Simulation summary

transition-state theory on r2SCAN+rVV10 gives one CO2 molecule in densified SiO2 glass (at one cell's bottleneck, in a ring of 8 Si and 8 O atoms, centred 2.11 Å from the nearest atom of the undisturbed glass, closest contact C to O 2.43 Å) (remark: not checked against measurements; the glass is a bond-switching model; a lower path may be missing; uncertain by an order of magnitude or more; a real film may be far more permeable) a log10 of the permeability in mol/(m s Pa) (that cell's, dilute gas, 25 °C) of -55.2, a log10 of the permeability in mol/(m s Pa) (that cell's, dilute gas, 200 °C) of -40.9, a log10 of the permeability in mol/(m s Pa) (that cell's, dilute gas, 400 °C) of -33.6 and a log10 of the permeability in mol/(m s Pa) (that cell's, dilute gas, 900 °C) of -26.1.